First-principles data

1. marcasite-type nickel diantimonide(010) slab, d_slab = 15.9 Å: PBEsol DOS within ~0.2 eV of EF 0.504 states/eV per atom